Calculated properties

ωB97M-V/SMD//B3LYP-D4 run on Si-C hydrolysis step in acidic wet etching of low-k OSG (modeled by the Si(OSiH3)(OH)2-CH3 cluster) with aqueous H3O⁺, microsolvated by 3 additional H2O, c(etchant) = 1 mol/L, dissociative path (remark: this method missed its lab check; the change with temperature is unreliable; probably too high, as the hydronium must stay beside the bond) finished: Gibbs energy barrier at 80 °C (largest rise from the reactants or any minimum reached first) = 188.3 kJ/mol, log10 of the Eyring rate per bond in s⁻¹ (80 °C, 1 mol/L of etchant) = -15.0, Gibbs energy barrier at 160 °C (largest rise from the reactants or any minimum reached first) = 204.0 kJ/mol, log10 of the Eyring rate per bond in s⁻¹ (160 °C, 1 mol/L of etchant) = -11.6
ωB97M-V/SMD//B3LYP-D4 run on aqueous HF + HCl etch step that breaks the Si-Ge bond of the SiGe model cluster SiH2(GeH3)-GeH3, 3 extra explicit H2O, [preassociated etchant] = 1 M, direct route, no adduct (remark: this method missed its lab check; the change with temperature is unreliable; ωB97M-V's barriers for Ge and SiGe are far above those from measured etch rates) finished: Gibbs energy barrier at 80 °C (largest rise from the reactants or any minimum reached first) = 125.5 kJ/mol, log10 of the Eyring rate per bond in s⁻¹ (80 °C, 1 mol/L of preassociated etchant) = -5.7
ωB97M-V/SMD//B3LYP-D4 run on aqueous cleavage of the Si-C bond of Si(CH2SiH3)(OH)2-CH2SiH3 (a cluster model of SiC or SiCO) by water (helped by H2PO4⁻), microsolvated by 3 additional H2O, c(etchant) = 1 mol/L, dissociative path (remark: this method missed its lab check; the change with temperature is unreliable) finished: Gibbs energy barrier at 80 °C (largest rise from the reactants or any minimum reached first) = 168.1 kJ/mol, log10 of the Eyring rate per bond in s⁻¹ (80 °C, 1 mol/L of etchant) = -12.0, Gibbs energy barrier at 160 °C (largest rise from the reactants or any minimum reached first) = 184.6 kJ/mol, log10 of the Eyring rate per bond in s⁻¹ (160 °C, 1 mol/L of etchant) = -9.3
ωB97M-V/SMD//B3LYP-D4 run on aqueous cleavage of the Si-O bond of Si(CH=CH2)(OH)2-OSiH3 (a cluster model of a low-k film or a silane's monolayer) by acid hydrolysis with H3O⁺, 1 M etchant, 3 more waters treated explicitly, associative channel (remark: this method missed its lab check; the change with temperature is unreliable; a structure keeps a stray imaginary mode; probably too high, as the hydronium must stay beside the bond) finished: Gibbs energy barrier at 80 °C (largest rise from the reactants or any minimum reached first) = 99.7 kJ/mol, log10 of the Eyring rate per bond in s⁻¹ (80 °C, 1 mol/L of etchant) = -1.9, Gibbs energy barrier at 160 °C (largest rise from the reactants or any minimum reached first) = 116.0 kJ/mol, log10 of the Eyring rate per bond in s⁻¹ (160 °C, 1 mol/L of etchant) = -1.0
ωB97M-V/SMD//B3LYP-D4 run on neutral Si–O bond hydrolysis in Si(OH)3–OSiH3 (SiO2 cluster model) in water, no further explicit waters, etchant at 1 mol/L, associative path (remark: this method missed its lab check; the change with temperature is unreliable) finished: Gibbs energy barrier at 80 °C (largest rise from the reactants or any minimum reached first) = 149.1 kJ/mol, log10 of the Eyring rate per bond in s⁻¹ (80 °C, in pure water) = -9.2, Gibbs energy barrier at 160 °C (largest rise from the reactants or any minimum reached first) = 158.0 kJ/mol, log10 of the Eyring rate per bond in s⁻¹ (160 °C, in pure water) = -6.1
ωB97M-V/SMD//B3LYP-D4 run on aqueous-phase rupture of the Si–O linkage by the OH⁻ ion in zirconium silicate modeled as the cluster Si(OH)3-OZr(OH)3, 1 M etchant, 3 more waters treated explicitly, associative channel (remark: this method missed its lab check; the change with temperature is unreliable; the metal has fewer neighbors than in many solids, so may react far more easily than its film; the metal may hold too few waters; forms with a further bridge, which can be much lower, were left out) finished: Gibbs energy barrier at 80 °C (largest rise from the reactants or any minimum reached first) = 76.5 kJ/mol, log10 of the Eyring rate per bond in s⁻¹ (80 °C, 1 mol/L of etchant) = 1.6
ωB97M-V/SMD//B3LYP-D4 run on the aqueous cleavage of the Si-Ge bond of Si(GeH3)(OH)2-GeH3 (a cluster model of SiGe) by OH⁻ with N(CH3)4⁺, 3 further explicit waters, etchant at 1 mol/L, its parts already together, associative path (remark: this method missed its lab check; the change with temperature is unreliable; ωB97M-V's barriers for Ge and SiGe are far above those from measured etch rates) finished: Gibbs energy barrier at 80 °C (largest rise from the reactants or any minimum reached first) = 52.4 kJ/mol, log10 of the Eyring rate per bond in s⁻¹ (80 °C, 1 mol/L of preassociated etchant) = 5.1
ωB97M-V/SMD//B3LYP-D4 run on aqueous cleavage of the Si-Si bond of Si(SiH3)(PH2)(OH)-SiH3 (a cluster model of silicon with phosphorus) by F⁻, 1 M etchant, 3 more waters treated explicitly, associative channel (remark: this method missed its lab check; the change with temperature is unreliable) finished: Gibbs energy barrier at 80 °C (largest rise from the reactants or any minimum reached first) = 76.0 kJ/mol, log10 of the Eyring rate per bond in s⁻¹ (80 °C, 1 mol/L of etchant) = 1.6